Computed values

Bi7CoSc [R3m, no. 160]
functional: r²SCAN+rVV10
largest atomic magnetic moment: 1.08 μ_B
volume magnetization μ_0M: 0.04 T
magnitude of the spin polarisation of the Fermi-level density of states: 52 %
FM stabilisation energy against the most favourable competing order: 7 meV per magnetic atom

MnLiSe2 [P-31m, no. 162]
functional: r²SCAN
largest atomic magnetic moment: 4.22 μ_B
volume magnetization μ_0M: 0.64 T
magnitude of the spin polarisation of the Fermi-level density of states: 100 %
FM stabilisation energy against the most favourable competing order: 75 meV per magnetic atom

Ti15YO24 [P1, no. 1]
functional: r²SCAN+U
largest atomic magnetic moment: 0.73 μ_B
volume magnetization μ_0M: 0.39 T
FM stabilisation energy against the most favourable competing order: 1 meV per magnetic atom

Zr2Ba5P3 [P21/c, no. 14]
functional: r²SCAN
largest atomic magnetic moment: 0.07 μ_B
volume magnetization μ_0M: 0.01 T
magnitude of the spin polarisation of the Fermi-level density of states: 14 %

Ti7Si3 [I4, no. 79]
functional: r²SCAN
largest atomic magnetic moment: 0.41 μ_B
volume magnetization μ_0M: 0.00 T
magnitude of the spin polarisation of the Fermi-level density of states: 0.00 %
FM stabilisation energy against the most favourable competing order: -9 meV per magnetic atom

corundum-type V2O3 [R-3c, no. 167]
functional: r²SCAN
remark: the magnetic order is undecided
largest atomic magnetic moment: 1.37 μ_B
volume magnetization μ_0M: 0.00 T
magnitude of the spin polarisation of the Fermi-level density of states: 0.00 %
measured: ordered moment = 1.2 μB (for V)

Co2Al2S5 [P3m1]
functional: r²SCAN+rVV10
largest atomic magnetic moment: 1.59 μ_B
volume magnetization μ_0M: 0.00 T
magnitude of the spin polarisation of the Fermi-level density of states: 0.00 %

Ni10MnV4 [Immm, no. 71]
functional: r²SCAN
largest atomic magnetic moment: 3.34 μ_B
volume magnetization μ_0M: 0.00 T
magnitude of the spin polarisation of the Fermi-level density of states: 0.00 %
FM stabilisation energy against the most favourable competing order: -118 meV per magnetic atom

CrFe3As3 [C2/m]
functional: r²SCAN+rVV10
remark: the magnetic order is undecided
largest atomic magnetic moment: 2.96 μ_B
volume magnetization μ_0M: 0.26 T
magnitude of the spin polarisation of the Fermi-level density of states: 9 %
FM stabilisation energy against the most favourable competing order: -62 meV per magnetic atom

Nb5CuB3 [I4/mcm]
functional: r²SCAN
remark: the magnetic order is undecided
largest atomic magnetic moment: 0.08 μ_B
volume magnetization μ_0M: 0.04 T
magnitude of the spin polarisation of the Fermi-level density of states: 7 %
FM stabilisation energy against the most favourable competing order: 0.0 meV per magnetic atom

Ni6CuCa2LiO16 [P1, no. 1]
functional: r²SCAN+U
remark: the magnetic order is undecided
largest atomic magnetic moment: 1.02 μ_B
volume magnetization μ_0M: 0.04 T

RhSc2 [I4/mcm, no. 140]
functional: r²SCAN
remark: the magnetic order is undecided
largest atomic magnetic moment: 0.07 μ_B
volume magnetization μ_0M: 0.05 T
magnitude of the spin polarisation of the Fermi-level density of states: 11 %
FM stabilisation energy against the most favourable competing order: 0.0 meV per magnetic atom

Ti3H2Se3 [P-62m, no. 189]
functional: r²SCAN
largest atomic magnetic moment: 0.38 μ_B
volume magnetization μ_0M: 0.17 T
magnitude of the spin polarisation of the Fermi-level density of states: 34 %
FM stabilisation energy against the most favourable competing order: 5 meV per magnetic atom

BaYCuFeO5 [P4mm]
functional: r²SCAN
largest atomic magnetic moment: 3.56 μ_B
volume magnetization μ_0M: 0.00 T
FM stabilisation energy against the most favourable competing order: -153 meV per magnetic atom

Mo3Te5 [P-1, no. 2]
functional: r²SCAN+rVV10
remark: the magnetic order is undecided
largest atomic magnetic moment: 0.09 μ_B
volume magnetization μ_0M: 0.00 T
magnitude of the spin polarisation of the Fermi-level density of states: 21 %
FM stabilisation energy against the most favourable competing order: 1 meV per magnetic atom

Y2AgIn2 [Pmc21]
functional: r²SCAN
largest atomic magnetic moment: 0.25 μ_B
volume magnetization μ_0M: 0.00 T
magnitude of the spin polarisation of the Fermi-level density of states: 0.00 %
FM stabilisation energy against the most favourable competing order: -8 meV per magnetic atom